Q: What does RPBE//rev-vdW-DF2 give for scission of surface-bound Zn(C2H5)2 into surface-bound Zn(C2H5) and C2H5 on Ru(0001) predosed with O to 9.8 atoms/nm² (slab cell with a surface area of 1.02 nm²) (remark: it may split as it lands; the reactant is unbound in this method, so this means little)?
A: The barrier height from the adsorbed reactant to the transition state is 0.11 eV.